Calculated properties

| crystal | space group | system | method | remark | result |
|---|---|---|---|---|---|
| single Cs atom on defective monolayer h-BN (free-standing, 4-atom vacancy: one N and its three first neighbours) | - | - | rev-vdW-DF2 on r2SCAN+rVV10 geometries | not checked against measurements; leaving the opening costs more | Eb for penetration through the sheet, from the landing site 1.71 eV |
| polar orthorhombic Hf0.5Zr0.5O2 (space group Pca2₁) | - | Hf16Zr16O64 SQS (one configuration), (111) film strained biaxially by -2%, collective polarization reversal with role reversal of polar and spacer layers | HSE06 on r2SCAN+rVV10 geometries | not checked against measurements | energy barrier for polarization reversal 40.7 meV per formula unit |
| InGaZnO4 (amorphous, quench rate = 3 K/ps) | - | O atom (bonded to 2 In, 1 Ga and 1 Zn; 2.98 Å from the defect) at an O vacancy holding one H (charge +1; as H on metal; the missing O was bonded to 1 In, 1 Ga and 1 Zn; nearest metals In at 1.7 Å, Ga at 2.1 Å, Zn at 2.2 Å, Zn at 2.8 Å and Ga at 3.0 Å) | r2SCAN | such values missed their lab check; a learned potential made the glass | C_Q (e²qQ/h) of ¹⁷O 3.53 MHz; electric field gradient asymmetry parameter 0.75 |
| bare ruthenium(0001) | - | reaction Ru(C6H6)(chd) → C12H13Ru* + H* (by C-H scission; Ru(C6H6)(chd) = (benzene)(1,3-cyclohexadiene)ruthenium) at a full inhibitor layer of bis(dimethylamino)dimethylsilane (bound by SiMe2(NMe2)2 → SiC6H17N2* + ½ H2; 1.9 per nm²), less one molecule per cell,, supercell area of 1.57 nm² | r2SCAN+rVV10 | - | partial charge of the reacting Ru atom at the transition state from Bader analysis 0.07 e; partial charge of the reacting C atom at the transition state from Bader analysis -0.28 e; partial charge of the reacting H atom at the transition state from Bader analysis -0.05 e |
| (21-30)-oriented 180° domain wall in BeO with the wurtzite structure | - | IDB* wall with one kink per 2.5 unit cells, moving by kink propagation, +4% biaxial strain in the basal plane | PBEsol | not checked against measurements | domain wall energy density 207.1 mJ/m²; Ea for one-step motion of the whole domain wall, per unit area 149.2 mJ/m²; polarization difference across the domain wall 225.5 μC cm⁻² |
| one oxygen atom introduced into the amorphous Ta2N structure | - | ZPE-uncorrected, 1.98, 1.99 and 2.20 Å from nearby tantalum atoms, at the highest TS of one cell's lowest-barrier percolating path | PBEsol on rescaled r2SCAN geometries | not checked against measurements; the glass itself settled at a site, which makes this unsure; for H in metallic glasses such barriers are mostly above the measured ones; a learned potential made the glass | activation energy of the diffusion coefficient 1.86 eV |
| the reaction Al(C2H5)Cl* → AlCl* + C2H5* on Al/Rh-terminated RhAl(110) | - | - | rev-vdW-DF2 | this method missed its lab check | activation energy from the adsorbed reactant 0.53 eV |
| the gas-phase ion-pair formation e⁻ + RuH2Cl → RuH2⁺ (rearranged) + Cl⁻ + e⁻ | - | - | r2SCAN-D4//ωB97X-D3(BJ) | not checked against measurements; a species has a lower, rearranged form | thermochemical threshold at 0 K 7.68 eV |
| process WBr6(g) + e⁻ → WBr5(g) + Br⁺(g) + 2e⁻ | - | - | r2SCAN-D4//ωB97X-D3(BJ) | not checked against measurements; includes a large, rough spin-orbit shift | thermochemical threshold at 0 K 13.52 eV |
| inverse spinel zinc orthostannate | No. 91 | Br_O defect, 8d lattice site, coordination shell of 3 zinc and 1 tin atoms, mean neighbour distance 2.04 Å | r2SCAN | - | Q_Bader(Br), q = +1 -0.52 e |
| β-Si3N4(0001) surface with 6.0 NH2/nm² and 6.0 NH/nm² | - | reaction N-H* + HfI4 → N-HfI3* + HI (first ligand exchange), surface supercell of 1.50 nm² | RPBE//r2SCAN+rVV10 | not checked against measurements | reaction energy with both reactants and products at infinite separation 0.90 eV; E_rxn at the most stable site found (separated products vs. separated reactants) 0.49 eV; pre-desorption reaction energy, from separated reactants to adsorbed products 0.95 eV; desorption energy E_des (gaseous product) -0.06 eV |
| alpha-quartz SiO2 | P3221 | As on O's site, net spin 0 μB at charge +1 and 1 μB at charge 0 | r2SCAN | the spin is unsure; a lower state was found; this method missed its lab check | E(1+/0) - E_VBM 1.66 eV; E_CBM - E(1+/0) 4.94 eV |